Computed values

When the second transition state in the aqueous cleavage of the B-O bond of BF2-OSi(OH)3 (a cluster model of borosilicate glass) by HO2⁻ (keeping its O-O bond) (3 further explicit waters, etchant at 1 mol/L, associative path; at this point: H transfer) is calculated with B3LYP-D4/C-PCM, the d(B–O) for the bond to the leaving group is 1.499 Å and the imaginary frequency magnitude is 474 1/cm.